First-principles data

WNbCSn (space group P-6m2) was studied in DFT (PBEsol) (remark: without LO-TO splitting), where its highest zone-center phonon equals 662 cm⁻¹.

CuZn2Ga (space group No. 123) was studied in PET-MAD-S 1.6 (machine-learned potential) (remark: without LO-TO splitting), where its highest zone-center phonon equals 236 cm⁻¹.

Within DFT (r2SCAN), YPdHgGe2 (space group I-4m2) (on the lattice of YPdZnGe2) (remark: without LO-TO splitting) is found to have a highest zone-center phonon of 334 cm⁻¹.

CeCuGe (space group No. 194) was studied in DFT (PBEsol) (remark: without LO-TO splitting), where its highest zone-center phonon equals 236 cm⁻¹.

Within DFT (r2SCAN), LuSbS4 (space group No. 15) (remark: without LO-TO splitting) is found to have a highest zone-center phonon of 362 cm⁻¹.

Within GFN1-xTB (tight binding), InAl4P5 (space group No. 160) (remark: without LO-TO splitting) is found to have a highest zone-center phonon of 409 cm⁻¹.

Rb2NaZnF6 (space group No. 225) was studied in DFT (PBEsol) (remark: without LO-TO splitting), where its highest zone-center phonon equals 442 cm⁻¹.

Within HSE06+D3(BJ), beta-zirconium nitride bromide (remark: without LO-TO splitting) is found to have a highest zone-center phonon of 639 cm⁻¹.